Crystal; Space group; Case; Theory; Remark; Result
trigonal Ag3Co(CN)6; P-31m, #162; (10-10) facet, outermost layer half a plane of Ag, subsurface 2 N, from the bulk band edges; hybrid DFT (HSE06); -; ionisation energy 7.39 eV
tetragonal ordered AlSb0.5P0.5; I-42d, #122; (110) facet, outermost layer Al, subsurface SbP, from the bulk band edges; hybrid DFT (HSE06); -; ionisation energy 5.58 eV
orthorhombic Tm3B5O12; Pmna, #53; Be at the B position, 8i site at (0.2, 0.47, 0.15), under the growth conditions most favorable for the defect; r2SCAN with HSE06 band edges; further charges may be stable; "E_f(q = 0, EF = E_VBM) 1.39 eV; E_f(q = -1, EF = E_VBM) 2.89 eV"
τ-MnAl; P4/mmm, #123; (001) facet, outermost layer Al, subsurface Mn and, on the other side, outermost layer Mn, subsurface Al; DFT (r2SCAN); -; "surface energy γ̄ (mean of top and bottom surfaces) 2.01 J/m2; mean direction-averaged surface stress (tensile positive) 0.1 N/m"
tetragonal Cr3AsN; I4/mcm, #140; arsenic–chromium anti-site defect pair, charge: 0; DFT (r2SCAN); -; close anti-site pair energy 3.82 eV
tetragonal AlTiN2; P4/mmm, #123; (110) facet, outermost layer AlTiN2, subsurface AlTiN2; DFT (r2SCAN); -; mean of the two principal surface stresses (tension positive) 4.6 N/m
monoclinic Pd(NO3)2; P21/c, #14; F at the O position, 4e site (0.03, 0.19, 0.21); r2SCAN+rVV10 with HSE06 band edges; further charges may be stable; "number of singly occupied orbitals in the 0 charge state 1; number of singly occupied orbitals in the -1 charge state 0.00"
monoclinic Sr2TaN3; C2/c, #15; Sr on the Ta site, optimal growth conditions for forming the defect; r2SCAN with HSE06 band edges; -; "E_f(q = +3, EF = E_VBM) 0.10 eV; E_f(q = +2, EF = E_VBM) 1.15 eV; E_f(q = 0, EF = E_VBM) 3.21 eV; E_f(q = -2, EF = E_VBM) 7.90 eV; E_f(q = -3, EF = E_VBM) 10.19 eV"